Computed values

When ZnTiW(PO4)3 (R3c) is calculated with r2SCAN+U, the energy above the convex hull is 57 meV per atom and the D_calc is 4.28 g/cc. When orthorhombic Rb₂UF₆ (Immm, #71) is calculated with r2SCAN+U, the electron density-of-states effective mass is 14 m_0, the CB effective density of states at room temperature is 1.3e+21 per cm³, the energy separation to the next conduction band of the same spin is 0.01 eV, the separation between E_c↑ and E_c↓ is 0.94 eV, the hole effective mass is 21 m_0 and the hole DOS effective mass is 12 m_0. When orthorhombic LiSrBi (Pnma, #62) is calculated with r2SCAN+rVV10, the energy above the convex hull is 0.0 meV per atom, the cohesion energy is 3.05 eV atom⁻¹, the D_calc is 5.88 g/cc and the DFT+SOC formation energy is -0.986 eV atom⁻¹. When tetragonal TaCo₂Cu (P4/mmm, #123) is calculated with r2SCAN, the zz component of the Ta electric-field-gradient tensor in its principal axis system is -0.40 ×10²¹ V/m², the asymmetry parameter η of the Ta EFG tensor is 0.00, the Ta quadrupolar coupling magnitude is 30.9 MHz, the frequency of the uppermost Ta NQR line is 6.62 MHz, the zz component of the Co electric-field-gradient tensor in its principal axis system is -2.89 ×10²¹ V/m² and the asymmetry parameter η of the Co EFG tensor is 0.30. When orthorhombic YRhCu₄ (Cmmm, #65) is calculated with r2SCAN, the mean Bader charge on yttrium atoms is 1.78 e, the mean Bader charge on rhodium atoms is -0.87 e and the mean Bader charge on copper atoms is -0.23 e. When orthorhombic CaAg₂SiS₄ (I222, #23) is calculated with r2SCAN, the mean atoms-in-molecules (AIM) basin volume for Ag is 20.6 Å³, the mean atoms-in-molecules (AIM) basin volume for Ca is 14.7 Å³, the mean atoms-in-molecules (AIM) basin volume for Si is 5.6 Å³ and the mean atoms-in-molecules (AIM) basin volume for S is 27.1 Å³. We ran r2SCAN on orthorhombic Fe₆GaB₂ (Immm, #71) and found that its B–B nearest-neighbor distance is 1.73 angstrom, its Fe–B nearest-neighbor distance is 2.10 angstrom and its Fe–Ga nearest-neighbor distance is 2.42 angstrom. When trigonal TlPbUBr₆ (P3̄1c, #163) is calculated with r2SCAN+U, the zz component of the Tl electric-field-gradient tensor in its principal axis system is 0.94 ×10²¹ V/m², the asymmetry parameter η of the Tl EFG tensor is 0.00, the zz component of the Pb electric-field-gradient tensor in its principal axis system is 2.02 ×10²¹ V/m², the asymmetry parameter η of the Pb EFG tensor is 0.00, the zz component of the Br electric-field-gradient tensor in its principal axis system is -11.4 ×10²¹ V/m² and the asymmetry parameter η of the Br EFG tensor is 0.48. We ran r2SCAN on tetragonal Ca₂Pd₂Cu₄P₅ (I4/mmm, #139) and found that its reflectance at a wavelength of 450 nm is 40 %, its reflectance at a wavelength of 550 nm is 38 %, its reflectance at a wavelength of 633 nm is 33 % and its reflectance at a wavelength of 650 nm is 32 %. Measurements on Ga2Se3 (α, sphalerite, F-43m) find a smallest direct gap of 2.1 eV. Measurements on Ga2Se3 (β, Cc) find a band gap of 1.98 eV (300 K, indirect, optical absorption). We ran HSE06 on Ga2Se3 (C2/m) and found that its calculated smallest direct gap is 2.02 eV and its calculated SOC-corrected band gap is 1.96 eV. We ran r2SCAN on monoclinic La₂SiO₅ and found that its single-crystal elastic constant C44 is 67.8 GPa, its single-crystal elastic constant C55 is 64.7 GPa, its single-crystal elastic constant C66 is 60.6 GPa, its single-crystal elastic constant C15 is -7.9 GPa, its single-crystal elastic constant C25 is 16.2 GPa and its single-crystal elastic constant C35 is -1.4 GPa. We ran r2SCAN+U on Mg30NiNbO32 (P4/mmm) and found that its Nb quadrupolar coupling magnitude is 0.913 MHz and its frequency of the uppermost Nb NQR line is 0.152 MHz. When tetragonal Ta₃Ru₅B₂ (P4/mbm, #127) is calculated with r2SCAN, the tantalum 5d occupation number per atom is 3.7, the mean energy of the filled tantalum 5d states measured from the Fermi level is -3.43 eV, the ruthenium 4d occupation number per atom is 7.2, the mean energy of the filled ruthenium 4d states measured from the Fermi level is -3.59 eV, the boron 2p occupation number per atom is 2.5 and the mean energy of the filled boron 2p states measured from the Fermi level is -5.02 eV. We ran r2SCAN on tetragonal Mg₂Si (P4/nmm, #129) and found that its Mg–Si nearest-neighbor distance is 2.67 angstrom. When tetragonal Zr₂CoH₅ (P4/ncc, #130) is calculated with r2SCAN, the bulk modulus B is 144 GPa. We ran r2SCAN on TbDyAg2O4 (P-3m1) and found that its electron effective mass in the ab plane is 0.87 m_0 and its conduction-band effective mass along c is 0.37 m_0. We ran r2SCAN+rVV10 on Tl3La2YSe6 (C2/m) and found that its thallium 6s occupation number per atom is 1.9, its Tl 6s-band center vs. VBM (occupied states) is -4.66 eV, its thallium 6p occupation number per atom is 0.9, its lanthanum 5d occupation number per atom is 1.8, its lanthanum 4f occupation number per atom is 0.2 and its La 4f-band center vs. VBM (occupied states) is -1.64 eV. When MgCuAg (P4/nmm) is calculated with r2SCAN, the mean atoms-in-molecules (AIM) basin volume for Mg is 6.0 Å³, the mean atoms-in-molecules (AIM) basin volume for Cu is 18.4 Å³ and the mean atoms-in-molecules (AIM) basin volume for Ag is 23.0 Å³. When tetragonal LaAu₄Al₈Si (I4/mmm, #139) is calculated with r2SCAN, the Au–Si nearest-neighbor distance is 2.48 angstrom, the Au–Al nearest-neighbor distance is 2.58 angstrom and the La–Si nearest-neighbor distance is 3.27 angstrom. When monoclinic Ba₃Si₂P₄ (C2/c, #15) is calculated with r2SCAN+rVV10, the electron mass 31° off the [101̄] direction is 0.27 m_0, the effective electron mass in the b direction is 0.42 m_0 and the electron mass 12° off the [101] direction is 0.63 m_0. We ran r2SCAN shifted to the HSE06 gap on rhombohedral Sr₄SnO₆ (R3̄c, #167) and found that its RI (long-wavelength limit) is 1.86, its electronic part of the relative permittivity (ε_el) is 3.47, its refractive index at a wavelength of 589 nm is 1.89, its long-wavelength Δn is 0.022, its optical birefringence at 589 nm is 0.023 and its Abbe no. is 39. We ran r2SCAN on orthorhombic Nb₃Rh₃Pt₂ (Pmmm, #47) and found that its imaginary dielectric function ε_2 (interband only) at 0.5 eV is 72, its imaginary dielectric function ε_2 (interband only) at 0.75 eV is 53, its imaginary dielectric function ε_2 (interband only) at 1 eV is 41, its imaginary dielectric function ε_2 (interband only) at 1.25 eV is 47, its imaginary dielectric function ε_2 (interband only) at 1.5 eV is 51 and its imaginary dielectric function ε_2 (interband only) at 2 eV is 38. We ran r2SCAN+rVV10 on tetragonal KMnAs (P4/nmm, #129) and found that its bulk modulus B is 33 GPa. We ran r2SCAN+rVV10 on monoclinic HgIn₄I₂Cl₂ (C2/m, #12) and found that its calculated E_g is 0.15 eV.